Calculated properties

LiScPtSi (space group F-43m) (under biaxial strain of +2% in the (001) plane) was studied in DSH, where its calculated band gap equals 1.25 eV.

Within HSE06, KNCO (space group R3m) is found to have an energy of formation of -1.03 eV/atom.

Within PET-OMAD-S (machine-learned potential), orthorhombic CaCl₂ (space group Pnnm) is found to have a bulk modulus of 30 GPa.

Within HSEsol, PbMnF₆ (space group R-3) is found to have a calculated band gap of 4.04 eV.